Calculated properties

Fm-3m SrS(100) on P63/mmc MoSe2(0001) was studied in r2SCAN+rVV10 with HSE06 band edges, where its hole barrier from SrS into MoSe2 equals 0.227 eV and its electron barrier from MoSe2 into SrS equals 2.24 eV. Within r2SCAN+rVV10 with HSE06 band edges, the LuNbO4(110)/ZnF2(100) interface is found to have a hole barrier from LuNbO4 into ZnF2 of 2.54 eV and an electron barrier from ZnF2 into LuNbO4 of 1.59 eV. Within DFT-r2SCAN, SnInPt3(01-12) surface (R-3m) is found to have a surface formation energy of 1.12 J m⁻². Au(110) grown on Hf5Si3(10-11), coincidence cell 2 was studied in r2SCAN+rVV10, where its interface separation energy equals 3.70 J m⁻², its closest atomic contact across the interface equals 2.41 Å and its work function of Au minus that of Hf5Si3 equals 1.37 eV.